DFT results

TiTa2Ru intermetallic (space group I4/mmm, tetragonal) was studied in AM05, where its electronic DOS in a window of about ±0.2 eV centered on the Fermi energy equals 0.681 states/eV per atom.

Within TM, CoAuBi3 intermetallic (space group P2_1/m, monoclinic) (ε_biax = -1% in the (001) plane) is found to have an electronic DOS in a window of about ±0.2 eV centered on the Fermi energy of 0.579 states/eV per atom.

ScPdGa5 intermetallic (space group P4/mmm, tetragonal) was studied in WC, where its electronic DOS in a window of about ±0.2 eV centered on the Fermi energy equals 0.339 states/eV per atom.

Cu4Zn2Al intermetallic (space group I4/mmm, tetragonal) was studied in HISS+SOC, where its electronic DOS in a window of about ±0.2 eV centered on the Fermi energy equals 0.219 states/eV per atom.